Computed values

monoclinic strontium palladium indium germanide (Sr2Pd6InGe) [C2/m]; r²SCAN; avg. Bader charge (Sr) 1.44 e; avg. Bader charge (Pd) -0.58 e; avg. Bader charge (In) 0.34 e; avg. Bader charge (Ge) 0.23 e
cubic titanium tungsten nitride (Ti7WN8) [Fm-3m]; r²SCAN; avg. Bader charge (Ti) 1.83 e; avg. Bader charge (W) 1.77 e; avg. Bader charge (N) -1.82 e
hexagonal Ti2Mn3Ru intermetallic [P63/mmc]; r²SCAN; avg. Bader charge (Ti) 1.29 e; avg. Bader charge (Mn) -0.31 e; avg. Bader charge (Ru) -1.65 e
La6GeS4 [Cmcm]; r²SCAN+rVV10; avg. Bader charge (La) 1.39 e; avg. Bader charge (Ge) -2.01 e; avg. Bader charge (S) -1.59 e
Bi2Pt2O7 [Fd-3m]; r²SCAN; avg. Bader charge (Bi) 1.99 e; avg. Bader charge (Pt) 1.64 e; avg. Bader charge (O) -1.04 e
tetragonal RuRh2Au intermetallic [P4/mmm]; r²SCAN; avg. Bader charge (Ru) 0.23 e; avg. Bader charge (Rh) -0.02 e; avg. Bader charge (Au) -0.18 e
monoclinic As2La6SeTe3 [C2/m]; r²SCAN+rVV10; avg. Bader charge (La) 1.56 e; avg. Bader charge (As) -1.85 e; avg. Bader charge (Te) -1.37 e; avg. Bader charge (Se) -1.54 e
triclinic C8H10N4NiO6S2 [P-1]; r²SCAN+rVV10; avg. Bader charge (Ni) 1.28 e; avg. Bader charge (C) 0.84 e; avg. Bader charge (O) -1.26 e; avg. Bader charge (N) -1.36 e; avg. Bader charge (H) 0.50 e; avg. Bader charge (S) 0.01 e
monoclinic ScPd3Pt intermetallic [C2/m]; r²SCAN; avg. Bader charge (Sc) 1.65 e; avg. Bader charge (Pd) -0.33 e; avg. Bader charge (Pt) -0.67 e
BaSrZrNbO6 [F-43m]; r²SCAN; avg. Bader charge (Ba) 1.56 e; avg. Bader charge (Sr) 1.64 e; avg. Bader charge (Zr) 2.51 e; avg. Bader charge (Nb) 2.61 e; avg. Bader charge (O) -1.39 e
cubic MgNiPdAl intermetallic [F-43m]; r²SCAN; avg. Bader charge (Mg) 1.60 e; avg. Bader charge (Ni) -1.13 e; avg. Bader charge (Pd) -1.97 e; avg. Bader charge (Al) 1.50 e
BaMg2AgZn [I4mm]; r²SCAN; avg. Bader charge (Ba) 1.19 e; avg. Bader charge (Mg) 1.17 e; avg. Bader charge (Ag) -1.84 e; avg. Bader charge (Zn) -1.69 e